{"compound": "CdRuCaH₆", "space_group": "F-43m", "method": "r2SCAN meta-GGA", "crystal density [g/cm^3]": 5.05, "formation energy ΔEcp relative to the most competing phases [meV per atom]": -21, "E_coh per atom [eV/atom]": 2.99}
{"compound": "InY₃O₆", "space_group": "Pcca", "system": "spin polarization neglected", "method": "r2SCAN meta-GGA", "crystal density [g/cm^3]": 5.47, "E_coh per atom [eV/atom]": 6.52}